formula & symmetry & theory & L* & CIELAB a* & CIELAB b* & C* (CIELAB color) \\
\hline
Ba2YAg3Bi4 & P-4m2, no. 115 & r2SCAN+rVV10 & 69 & 3 & -6 & 7 \\
Sr2Pt4Al3 & Cmce, no. 64 & r²SCAN & 77 & 3 & 5 & 6 \\
ordered W0.75Mo0.25 & Immm, no. 71 & r²SCAN & 80 & -2 & 3 & 3 \\
Nb2Ru5Si & Pbam & r²SCAN & 80 & -1 & -4 & 4 \\
Ti5Si & R32, no. 155 & r²SCAN & 80 & 2 & -3 & 3 \\
Rh5Te8 & P-3m1, no. 164 & r²SCAN & 76 & 4 & -2 & 5 \\
ZnGaAl & Amm2, no. 38 & r²SCAN & 94 & -2 & -1 & 2 \\
LaPt2Ga5 & Immm & r²SCAN & 80 & 0.00 & -1 & 1 \\
IrInGa2 & Cmcm & r²SCAN & 76 & 6 & 1 & 6 \\
SrAgZn & P-6m2, no. 187 & r²SCAN & 85 & 0.00 & -5 & 5 \\
CaScAl4 & F-43m, no. 216 & r²SCAN & 83 & -7 & 5 & 9 \\
hexagonal ZrRuAs & - & r²SCAN & 77 & 1 & 0.00 & 1 \\
Y2Ni4ZnAs3 & P-4m2, no. 115 & r²SCAN & 72 & -1 & 2 & 2 \\
Rh3Sn & P63/mmc, no. 194 & r²SCAN & 83 & 1 & 3 & 3 \\
Zr3NiPt2ZnGa2 & Amm2, no. 38 & r²SCAN & 79 & 2 & 2 & 3 \\
Y6Cu5Ga & Cmmm, no. 65 & r²SCAN & 70 & 0.00 & 6 & 6 \\
Hf2IrPd & Cmcm, no. 63 & r²SCAN & 75 & 2 & 8 & 8 \\
CaPd5In2 & I4/mmm, no. 139 & r²SCAN & 79 & 2 & 7 & 7 \\
HfNiPdPt & Pmmm, no. 47 & r²SCAN & 82 & 1 & 0.00 & 1 \\
Mg4PtAu & P4/mmm, no. 123 & r²SCAN & 89 & 2 & -2 & 2 \\
Pt9In2Bi & P4/mmm, no. 123 & r²SCAN & 84 & 1 & 3 & 3 \\
YRuCuSi2 & I-4m2, no. 119 & r²SCAN & 76 & 0.00 & 9 & 9 \\
Hf2ZrMn & P4/mmm, no. 123 & r²SCAN & 77 & 5 & 1 & 5 \\
NbNi6Cu5 & P2/m, no. 10 & r²SCAN & 84 & 0.00 & 6 & 6 \\